First-principles data

At the r2SCAN level, Eu3Po(SO4)4 [Pm] shows a minimum S–O interatomic distance of 1.45 Å, a minimum Eu–O interatomic distance of 2.41 Å and a minimum Po–O interatomic distance of 2.70 Å.

According to r2SCAN, LaAgIn5 [P4/mmm] has a minimum Ag–In interatomic distance of 2.88 Å, a first-neighbor distance r(In–In) of 3.09 Å and a minimum La–In interatomic distance of 3.33 Å.

According to r2SCAN, Ba₅Zn₄Al [P4/mmm] has a minimum Ba–Zn interatomic distance of 3.51 Å and a minimum Ba–Al interatomic distance of 3.57 Å.

At the r²SCAN+rVV10 level, Tl₂MgBrCl₃ [Immm] shows a minimum Mg–Cl interatomic distance of 2.45 Å, a minimum Mg–Br interatomic distance of 2.60 Å and a minimum Tl–Cl interatomic distance of 3.10 Å.

At the r²SCAN+U level, RaFe₂(PO₄)₂ [P-1] shows a minimum P–O interatomic distance of 1.52 Å, a minimum Fe–O interatomic distance of 2.11 Å and a minimum Ra–O interatomic distance of 2.92 Å.

At the r2SCAN level, Sc₃CoGe₃ [C2/m] shows a minimum Co–Ge interatomic distance of 2.31 Å, a first-neighbor distance r(Ge–Ge) of 2.59 Å and a minimum Sc–Ge interatomic distance of 2.73 Å.

At the r2SCAN level, Ti₄Ir₅In [P4/mmm] shows a minimum Ti–Ir interatomic distance of 2.65 Å and a minimum Ir–In interatomic distance of 2.82 Å.

According to r²SCAN+rVV10, C₃₈H₃₀S₂ [P-1] has a minimum C–H interatomic distance of 1.08 Å, a first-neighbor distance r(C–C) of 1.36 Å and a minimum C–S interatomic distance of 1.74 Å.

According to r2SCAN, TbMnB4 [Pbam] has a first-neighbor distance r(B–B) of 1.71 Å, a minimum Mn–B interatomic distance of 2.24 Å and a minimum Tb–B interatomic distance of 2.61 Å.

According to r²SCAN+rVV10, CuSO₄ [Pban] has a minimum S–O interatomic distance of 1.48 Å and a minimum Cu–O interatomic distance of 1.95 Å.

According to r2SCAN, Li₄Pa₃NpSe₈ [R-3m] has a minimum Li–Se interatomic distance of 2.82 Å, a minimum Pa–Se interatomic distance of 2.91 Å and a minimum Np–Se interatomic distance of 2.93 Å.

At the r²SCAN+rVV10 level, RbMgSbS₃ [P2₁/m] shows a minimum Mg–S interatomic distance of 2.42 Å, a minimum Sb–S interatomic distance of 2.44 Å and a minimum Rb–S interatomic distance of 3.33 Å.

According to r2SCAN, Nb3Mn2Fe [P4/mmm] has a minimum Nb–Mn interatomic distance of 2.64 Å and a minimum Nb–Fe interatomic distance of 2.66 Å.

According to r²SCAN+U, Ba5Cr3O13 [P21] has a minimum Cr–O interatomic distance of 1.64 Å and a minimum Ba–O interatomic distance of 2.38 Å.

According to r²SCAN+rVV10, RbV₅Te₈ [C2/m] has a minimum V–Te interatomic distance of 2.67 Å and a minimum Rb–Te interatomic distance of 3.74 Å.

At the r²SCAN+rVV10 level, NO3Br [P212121] shows a minimum N–O interatomic distance of 1.19 Å and a minimum Br–O interatomic distance of 1.94 Å.

At the r²SCAN+rVV10 level, Sc3TeCl7 [P3m1] shows a minimum Sc–Cl interatomic distance of 2.49 Å and a minimum Sc–Te interatomic distance of 2.80 Å.

At the r2SCAN level, HfTi2Ni3PdAs4 [Pm] shows a minimum Ni–As interatomic distance of 2.32 Å, a minimum Pd–As interatomic distance of 2.46 Å, a minimum Ti–As interatomic distance of 2.49 Å and a minimum Hf–As interatomic distance of 2.69 Å.

According to r²SCAN+rVV10, TlAuThTe₃ [Cmcm] has a minimum Au–Te interatomic distance of 2.77 Å, a minimum Th–Te interatomic distance of 3.12 Å and a minimum Tl–Te interatomic distance of 3.47 Å.

At the r2SCAN level, La7Bi [Fm-3m] shows a minimum La–Bi interatomic distance of 3.64 Å and a first-neighbor distance r(La–La) of 3.64 Å.

At the r2SCAN level, Mg₄Pt₄Si₃ [C2/c] shows a minimum Pt–Si interatomic distance of 2.33 Å, a minimum Mg–Pt interatomic distance of 2.74 Å and a minimum Mg–Si interatomic distance of 2.82 Å.

According to r2SCAN, Ti₆FeIr [I4/mmm] has a minimum Ti–Fe interatomic distance of 2.64 Å, a minimum Ti–Ir interatomic distance of 2.64 Å and a first-neighbor distance r(Ti–Ti) of 2.82 Å.

According to r²SCAN+rVV10, C14H14N4O3S [P21] has a minimum H–N interatomic distance of 1.02 Å, a minimum C–H interatomic distance of 1.07 Å, a minimum C–O interatomic distance of 1.23 Å, a minimum C–N interatomic distance of 1.33 Å, a first-neighbor distance r(C–C) of 1.37 Å and a minimum C–S interatomic distance of 1.68 Å.

At the r²SCAN+U+rVV10 level, FeTeCl₇ [P1] shows a minimum Fe–Cl interatomic distance of 2.15 Å and a minimum Te–Cl interatomic distance of 2.32 Å.

At the r2SCAN level, MgAu₂In [P2/m] shows a minimum Mg–Au interatomic distance of 2.83 Å and a minimum Au–In interatomic distance of 2.97 Å.

According to r2SCAN, Y(CO₃)F [P-62m] has a minimum C–O interatomic distance of 1.27 Å and a minimum Y–F interatomic distance of 2.22 Å.

At the r2SCAN level, TaRu₃Ga₂ [P4/mmm] shows a minimum Ru–Ga interatomic distance of 2.60 Å and a minimum Ta–Ru interatomic distance of 2.67 Å.

According to r2SCAN, AcScTeO6 [P312] has a minimum Te–O interatomic distance of 1.93 Å, a minimum Sc–O interatomic distance of 2.10 Å and a minimum Ac–O interatomic distance of 2.55 Å.

According to r2SCAN, Ir₂Zn₅ [C2/c] has a minimum Ir–Zn interatomic distance of 2.54 Å.

At the r2SCAN level, MgHfRhPt [F-43m] shows a minimum Hf–Rh interatomic distance of 2.77 Å, a minimum Mg–Pt interatomic distance of 2.77 Å and a minimum Mg–Rh interatomic distance of 2.77 Å.

At the r2SCAN level, Pt5Cu2Sn [Pbam] shows a minimum Pt–Cu interatomic distance of 2.67 Å and a minimum Pt–Sn interatomic distance of 2.69 Å.

According to r2SCAN, Sc₅ZrP₆ [C2/m] has a minimum Sc–P interatomic distance of 2.65 Å and a minimum Zr–P interatomic distance of 2.65 Å.